With LAK on r2SCAN geometries, we obtain for an O atom (bonded to 2 In and 1 Ga; 3.34 Å from the defect) at interstitial H (charge +1; as a hydroxyl; nearest metals Ga at 2.5 Å, In at 2.7 Å, In at 2.8 Å, Ga at 3.1 Å and In at 3.1 Å) in non-crystalline InGaZnO4 (remark: such values missed their lab check; a learned potential made the glass) a NQCC C_Q for ¹⁷O of 4.93 MHz.